Formula & Symmetry & System & Functional & Remark & Result \\
\hline
TiAl & P4/mmm & randomly placed interstitial C atoms, 5.9 per 100 lattice sites & DFT-PBEsol & - & typical nearest-neighbour C–C separation 3.15 Å; typical shortest C–Al distance for each C atom 2.02 Å; typical shortest C–Ti distance for each C atom 2.06 Å; typical nearest-neighbour Al–Al separation 2.80 Å; typical shortest Al–Ti distance for each Al atom 2.80 Å; typical nearest-neighbour Ti–Ti separation 2.79 Å \\
Ta$_{45}$Si$_{30}$C$_{25}$ in amorphous form & - & rapidly cooled from the liquid state & DFT-PBEsol & some light atoms bonded to each other; a learned potential made the glass & typical distance from each C atom to its closest C neighbor 2.80 Å; typical d(C–nearest Si) 2.47 Å; typical d(C–nearest Ta) 2.12 Å; typical distance from each Si atom to its closest Si neighbor 2.49 Å; typical d(Si–nearest Ta) 2.58 Å; typical distance from each Ta atom to its closest Ta neighbor 2.90 Å \\